CaNiAgSi2 (I-4m2), using the CaNiCuSi2 cell parameters by PET-OMat-S (machine-learned potential) (remark: without LO-TO splitting) -> highest phonon wavenumber at q = 0 (without LO–TO splitting) 478 1/cm